Simulation summary

r²SCAN on r²SCAN+rVV10 geometries gives a surface Si atom (bonded to 4 O, and to C of the adsorbate; 1.0 Å below the adsorbate-free surface's top heavy atom) beside intact adsorbed AlMe3 on SiO2 (amorphous, dried, strained and exposed Si, free OH: 1.4/nm²) (θ = 0.69 nm⁻²) (remark: one small patch, and a learned potential made the glass; the surface is metastable, as it has a lower form; partly dissociated, with a bond stretched by over 18%; at best metastable, as a reacted form is lower) a Bader charge of Si (ground state) of 3.13 e and a Bader charge of Si (with the core hole, counting its charge) of 2.91 e.

r²SCAN on r²SCAN+rVV10 geometries gives a surface Si atom (bonded to 2 Si, and to O of the adsorbate; 1.4 Å below the adsorbate-free surface's top heavy atom) beside intact adsorbed MoO2Cl2 on Si(100)-(2×1) with two F atoms per dimer, one at each end (θ = 0.85 nm⁻²) (remark: a bond of the surface opens) a Bader charge of Si (ground state) of 0.86 e and a Bader charge of Si (with the core hole, counting its charge) of -0.07 e.